1. Y$_{8}$P$_{4}$TeSe$_{3}$ in Imm2, orthorhombic, at 1 GPa: PET-OMat-S (machine-learned potential) cell volume per atom 24.0 Å³/atom
2. 2H-LiTaS$_{2}$: WC computed energy gap 0.69 eV
3. Ga8Te3Se5 in P3m1: HSE06@PBE computed energy gap 1.08 eV
4. Au$_{2}$In$_{2}$Sb in P3m1, trigonal, at 3 GPa: r2SCAN electronic density of states near the Fermi level (within about 0.2 eV) 0.365 states/eV per atom
5. Sr$_{3}$BiO$_{6}$ in R-3, rhombohedral, +0.5% uniaxial strain along [0001]: LDA strain energy 0.065 meV atom⁻¹, tension-positive uniaxial stress 0.418 GPa
6. V$_{3}$C in Pnma, orthorhombic: r²SCAN+rVV10 enthalpy of formation -0.41 eV per atom
7. FeSbO$_{4}$ in I4$_{1}$md, tetragonal, no spin: HSE06 computed energy gap 0.00 eV
8. Li$_{2}$O$_{8}$IBr in I-4m2, tetragonal: r2SCAN effective mass of electrons 0.86 m_e
9. BaNiF$_{6}$ in R-3m, rhombohedral, +3% biaxial strain in the (0001) plane: r²SCAN-L computed direct gap E$_{g}$,dir 1.742 eV
10. CrB-type NbB: PBEsol+DMFT largest persistent d-electron local moment in the paramagnet 0.031 μB, largest instantaneous d-shell magnetic moment 1.683 μB, m*/m$_{band}$ 1.069
11. Co2AlIn in P-3m1: LDA magnetization M 0.07 μB/atom
12. RhAgF6 in R-3: SevenNet-0 (machine-learned potential) (remark: doubtful: it relaxed to a cell whose proportions differ from the given one's by over 8%) cell volume per atom 15.4 Å³/atom
13. BaAg2MnS4 in I222: r2SCAN cell volume per atom 22.9 Å³/atom
14. Au3Cu7 in C2/m: PET-MAD-S 1.6 (machine-learned potential) bulk modulus B 134 GPa
15. Eu$_{2}$O$_{2}$Se in P-3m1, trigonal: OFR2 electronic density of states near the Fermi level (within about 0.2 eV) 1.421 states/eV per atom, spin polarisation of the electronic states near the Fermi level 97.73 %, largest local magnetic moment (spin contribution) 5.917 μB
16. CsAuMnTe$_{2}$ in Cmme, orthorhombic, spins up-up-down: PBEsol computed energy gap 0.60 eV
17. HgIrLi$_{2}$ in I4/mmm, tetragonal: LAK (remark: doubtful) mean magnitude of the group velocity on the Fermi surface 6.863 10⁵ m/s
18. Mn$_{2}$CoMg in F-43m, cubic: BEEF-vdW (remark: doubtful) cell volume per atom 13.5 Å³/atom
19. NbNi$_{2}$ in Fd-3m, cubic, +1.6% biaxial strain in the (001) plane, other dimensions held: r2SCAN electronic density of states near the Fermi level (within about 0.2 eV) 1.698 states/eV per atom, strain energy 9.105 meV atom⁻¹, ⟨σ$_{∥}$⟩ (tension positive) 7.363 GPa
20. Co$_{2}$MgSi in Fm-3m, cubic: HSE06 electronic density of states near the Fermi level (within about 0.2 eV) 0.206 states/eV per atom, mean magnitude of the group velocity on the Fermi surface 3.885 10⁵ m/s, shear modulus (VRH average) 131.5 GPa, VRH Young's modulus 320.9 GPa, C11 361.8 GPa, C12 105.9 GPa
21. Ti$_{2}$Si in Cmcm, orthorhombic: r2SCAN enthalpy of formation -0.55 eV per atom
22. ThNI, atomically thin sheet: r2SCAN average in-plane Young's modulus of the sheet 128.4 N/m
23. VWAl in P3m1, trigonal: MACE-MPA-0 (machine-learned potential) cell volume per atom 14.7 Å³/atom
24. Mn$_{2}$CuCd in F-43m, cubic, on the lattice of Mn2CuIn: PBEsol magnetization M 0.04 μB/atom